Calculated properties

Q: What does DFT (r2SCAN) give for TaN (space group P-6m2, no. 187) (structure type: WC)?
A: The Ta Bader charge in its TaN_6 coordination unit is 1.63 e and the N Bader charge in its NTa_6 coordination unit is -1.63 e.